DFT results

At the rev-vdW-DF2//r2SCAN+rVV10 level, the reaction O-H* + Cu(dmap)2 → O-Cu(dmap)* + Hdmap (first ligand exchange; dmap = 1-dimethylamino-2-propoxo) on hydroxylated α-Al2O3(0001), with 15.3 bridging OH per nm² (1.37 nm² cell) (remark: r2SCAN+rVV10 missed its lab check on barriers; a higher saddle may lie on the way) shows an E_a from the adsorbed state of 1.02 eV, a ΔE‡ measured from the infinitely separated reactants of -0.43 eV, a reverse barrier from the adsorbed products of 0.07 eV and an E_a,overall incl. desorption (largest energy increase from any state to a later one) of 1.72 eV.
At the PBEsol ΔSCF on r2SCAN+rVV10 geometries level, a B atom (in BF2; bonded to 2 F, and to N of the surface) of reacted BF3 (split into BF2 (on N and Si) and F (on Si)) on bare (0001) face of beta-Si3N4 (coverage 0.67 per nm²) (remark: not checked against measurements; the surface is metastable, as it has a lower form; other products may be lower; less sure, as electrons probably drifted into a level that the hole pulls down) shows a B 1s binding energy shift relative to B bonded to 3 F in gas-phase BF3 of -2.71 eV.
At the DFT-r2SCAN level, an O atom (bonded to 1 In and 2 Ga; 2.84 Å from the defect) at interstitial H (charge -1; as H on metal; nearest metals In at 1.7 Å, In at 2.3 Å, Ga at 3.0 Å, In at 3.1 Å and Ga at 3.1 Å) in amorphous InGaO_x (In/Ga = 1/2) (remark: such values missed their lab check; a learned potential made the glass; usually not the lowest form at this charge) shows a ¹⁷O quadrupolar coupling constant C_Q of 5.16 MHz and a quadrupolar asymmetry parameter η_Q of 0.45.
At the HSE06 on r2SCAN geometries level, a Zn atom (bonded to 3 O; 2.98 Å from the defect) at an O vacancy (charge +2; the missing O was bonded to 2 Ga and 1 Zn; nearest metals Ga at 3.0 Å, Zn at 3.0 Å, Ga at 3.0 Å, Ga at 3.0 Å and Ga at 3.7 Å) in amorphous GaZnO_x (Ga/Zn = 1/1) (remark: such values missed their lab check; a learned potential made the glass; includes a lasting rearrangement of the glass) shows a ⁶⁷Zn quadrupole coupling constant (C_Q) of 44.5 MHz.